{"compound": "TiTaNb4N6", "space_group": "P-6m2", "method": "r²SCAN+SOC", "DOS near EF (about ±0.4 eV) [states/eV per atom]": 0.269}
{"compound": "tellurium disulfide", "space_group": "No. 5", "system": "+3.6% biaxial (100) strain at constant perpendicular cell length", "method": "r²SCAN+D3(BJ)", "average nearest-neighbour interatomic distance [Å]": 2.207, "shortest S–X distance (X in the first shell) [Å]": 2.076, "maximum distance from S to its first-shell neighbors [Å]": 2.076}
{"compound": "Pb4CGe3", "space_group": "P-4m2", "system": "+1.5% biaxial strain in the (001) plane", "method": "PBEsol", "lowest zone-center optical phonon frequency (negative if imaginary) [cm⁻¹]": 24.40}
{"compound": "Cs3VO2S2", "space_group": "Imm2", "method": "PBEsol+U", "mean atomic volume [Å³/atom]": 31.2}